Simulation summary

With PBEsol ΔSCF on r2SCAN+rVV10 geometries, we obtain for a C atom (in a molecule with no bond to the surface; bonded to 3 H and C; one of 3 alike) of intact adsorbed tBuCOOH on (101) face of alpha-cristobalite SiO2 with 2.4 O-bound trimethylsilyl groups and 2.4 OH groups per square nanometre (surface coverage 0.61 nm⁻²) (remark: not checked against measurements; one of several forms of this termination; at best metastable, as a reacted form is lower) a core-level C 1s binding-energy shift (relative to C bonded to 3 H and C in gaseous tBuCOOH, a mean over 3 such atoms) of -0.81 eV.
With HSE06 ΔSCF on r2SCAN+rVV10 geometries, we obtain for a C atom (bonded to 2 O and C) of intact adsorbed acetic acid on amorphous HfO2 surface with F at an areal density of 6.7 atoms/nm² (surface coverage 0.84 nm⁻²) (remark: not checked against measurements; one small patch, and a learned potential made the glass; the surface is metastable, as it has a lower form; at best metastable, as a reacted form is lower; a bond of the surface opens; less sure, as electrons probably drifted into a level that the hole pulls down) a core-level C 1s binding-energy shift (relative to C bonded to 2 O and C in gaseous AcOH) of 0.29 eV.